Computed values

1. NaBiSe2 (C2/c, monoclinic), carriers: electrons: hybrid DFT (HSE06) HSE06 electron effective mass along the lightest direction 0.09 mₑ, HSE06 electron effective mass along the heaviest direction 5.03 mₑ, assured DOS mass md* for electrons from HSE06 0.48 mₑ, Nv*K* (electrons, HSE06) 5, assured electron complexity factor (HSE06) 5, min[E_CB2(k) − E_CB1(k)] for k near the CBM (HSE06) 0.43 eV